amorphous form of InGaZnO4, O atom (neighbours Zn at 1.95 Å (which has 4 O), Zn at 1.99 Å (5 O), Zn at 2.07 Å (4 O), In at 2.08 Å (5 O)), no defects, quench #5, broadening = 1 eV, energy calibrated to expt. ZnO peak / LAK with a full core hole on r²SCAN geometries (remark: such values missed their lab check; a learned potential made the glass) / photon energy at which the O K-edge absorption cross section first reaches 0.25 Mb: 531.79 eV / center of mass of the O K-edge XAS spectrum between 528 and 548 eV: 538.53 eV / energy position of peak 1 of 3 in the O K-edge X-ray absorption near-edge structure: 534.4 eV / energy of the 2nd of 3 maxima in the oxygen K-edge X-ray absorption spectrum: 537.9 eV / hν at O K-edge XAS peak 3 of 3: 542.0 eV